[EAM (force field)] NiCuAg3 (Cm): isotropic aggregate VS = 1.838 km/s, Debye temperature from elastic constants = 248.8 K
[PBEsol] AgHg2InS2Se2 (Fmm2, no. 42): isotropic aggregate VS = 1.492 km/s, Debye temperature from elastic constants = 168.7 K
[N12] TiSiO4 (Cmmm): isotropic aggregate VS = 5.993 km/s, Debye temperature from elastic constants = 955.3 K
[PBEsol] ordered InI0.5Cl0.5 (C2/m, no. 12): isotropic aggregate VS = 1.237 km/s, Debye temperature from elastic constants = 123.4 K